V7Co (space group I4/mmm); MEAM (force field); bulk modulus: 159 GPa
Ru2Ir3Zn (space group P4/mmm); PET-OMAD-S (machine-learned potential); bulk modulus: 279 GPa
Pt8AgAu (space group P2/m); EAM (force field); bulk modulus: 224 GPa
SrAl2Ge2 (space group Fmmm); PET-MAD-S 1.6 (machine-learned potential) (remark: doubtful: it relaxed to a cell whose proportions differ from the given one's by over 8%); bulk modulus: 52 GPa
Cs6GaBAs4 (space group C2); r2SCAN; bulk modulus: 13 GPa
ScNb2Si2 (space group P4/mbm); SevenNet-l3i5 (machine-learned potential); bulk modulus: 132 GPa
ZnTa2N4 (space group Fd-3m); MACE-MPA-0 (machine-learned potential); bulk modulus: 184 GPa
BaSrAu2AsP (space group C222_1); PET-MAD-S 1.6 (machine-learned potential); bulk modulus: 61 GPa